First-principles data

HSE06 on r²SCAN geometries run on amorphous InGaZnO4 (a-InGaZnO4), O atom (bonded to 3 In; 3.11 Å from the defect) (the higher in coupling of 2 such) at an O vacancy holding one H (charge -1; as H on metal; the missing O was bonded to 1 In, 1 Ga and 1 Zn; nearest metals In at 1.5 Å, Ga at 1.6 Å, Ga at 2.6 Å, Ga at 3.5 Å and Ga at 3.6 Å) (remark: such values missed their lab check; a learned potential made the glass; the structure isn't a minimum in HSE06; metals trap two of the electrons, and in HSE06 such forms are almost never as stable as charge +1) finished: electric quadrupole coupling constant C_Q of the O-17 nucleus = 5.36 MHz